First-principles data

- TiNbAlN (space group P6̄m2, no. 187), neutral Tiᵢ center, 32-atom simulation cell: HSE03 DOS within ~0.4 eV of EF 0.417 states/eV per atom
- (112̄0) CaMg₅As₄ surface (space group P3̄m1, no. 164), 8.6 Å thick film: r²SCAN surface formation energy 0.87 J/m²
- GaAlAs₂ (space group P3̄m1, no. 164), Si_Ga center, 1 out of 9: r²SCAN cell length a 3.771 Å, lattice parameter c 6.039 Å, ⟨dNN⟩ (dopant site, 6-fold coordination) 2.632 Å, per-atom volume change ΔV/V0 -0.429 %
- Mo₂CuAl₉ (space group P312, no. 149), neutral V_Al center (site 3 of 4), 36-atom cell, chemical potentials of the pure elements: HSE06 (remark: doubtful: it includes the strain energy of another functional's geometry) formation enthalpy 2.26 eV
- Ru2CoNiGe4 (space group Cm), (010) surface, 3.7 Å film: HSE06 DOS within ~0.2 eV of EF 0.562 states/eV per atom
- (101) TaCo₄Al₅ surface (space group P4/mmm, no. 123), 11.1 Å thick film: HSE06 DOS within ~0.2 eV of EF 0.271 states/eV per atom
- (010) CsGaCl₃ surface (space group P1̄, no. 2), 6.6 Å thick film: HSE06 calculated band-gap energy 5.09 eV
- MgZrRhZn (space group F-43m), (110) surface, 9.1 Å film: r²SCAN+rVV10 (remark: doubtful: it includes the strain energy of another functional's geometry) surface formation energy 1.71 J/m²